Calculated properties

r²SCAN+SOC predicts that Mo2Pd10Cu3Ag (Amm2) (remark: doubtful: it includes the strain energy of another functional's geometry) has an energy of mixing from MoPd5Ag2 and MoPd5Cu2 in the I4/mmm structure of 17.22 meV/atom.